Within DFT-r2SCAN, Ni at an interstitial site in ZnO (zinc monoxide) (charge state +2, 2 unpaired electrons) is found to have an on-site spring constant k$_{min}$ of nickel in the most compliant direction of 10.2 eV/Å², an on-site force constant of Ni along the intermediate principal axis of 14.0 eV/Å² and a Ni self-force constant along the stiffest principal axis of 14.0 eV/Å².